* rutile TiO2 (P42/mnm): PBE calculated direct gap Eg,dir 1.903 eV [experiment: smallest direct gap = 3.2 eV (rutile)]
* Th₂Ag intermetallic (I4/mcm): r2SCAN+SOC (remark: doubtful) DOS within ~0.2 eV of EF 1.173 states/eV per atom
* ordered Ge₀.₂₅Si₀.₇₅ (C2): Tersoff (force field) lowest ω_opt(Γ) (< 0 if imaginary) 150.5 cm-1
* MnNiSe2 (R-3m): optB88-vdW (remark: doubtful) atomic volume 17.4 A^3/atom